DFT results

With HSE06-D3(BJ)//r2SCAN+rVV10, we obtain for gaseous InF2Cl (remark: only r2SCAN+rVV10 has a lab check's verdict) a dimerisation energy (per dimer, negative if bound) of -1.98 eV.